Simulation summary

crystal, system, theory, remark, "minimum segregation energy over all sites, relative to the most stable bulk Ir site (negative if bound) [eV]"
O impurity at the fcc Ir Σ9 (221)[1-10] symmetric tilt GB, solute coverage of 1.13 nm⁻², RPBE, the same calculation in r2SCAN missed its lab check, -0.86